Calculated properties

MnPt3O8 in R-3m
functional: r2SCAN+rVV10
calculated minimum vertical gap between the valence and conduction bands: 1.68 eV
calculated electronic band gap Eg with SOC included: 1.55 eV

AgFe(SO4)2 in C2/m
functional: r2SCAN+U
calculated minimum vertical gap between the valence and conduction bands: 1.39 eV

GeAs2Se4 in R-3m
functional: r2SCAN+rVV10
calculated minimum vertical gap between the valence and conduction bands: 0.66 eV

K2MnF4 in I4/mmm
functional: r2SCAN+U
calculated minimum vertical gap between the valence and conduction bands: 3.92 eV

LiSr2Fe2N3 in C2/c
functional: r2SCAN
calculated minimum vertical gap between the valence and conduction bands: 0.84 eV

Ga5P3Se3 in Pmm2
functional: r2SCAN
calculated minimum vertical gap between the valence and conduction bands: 1.21 eV

LiU3O8 in Amm2
functional: r2SCAN+U
calculated minimum vertical gap between the valence and conduction bands: 2.09 eV
calculated electronic band gap Eg with SOC included: 1.78 eV

LiMo2O5(AsO4) in Pmmn
functional: r2SCAN
calculated minimum vertical gap between the valence and conduction bands: 3.10 eV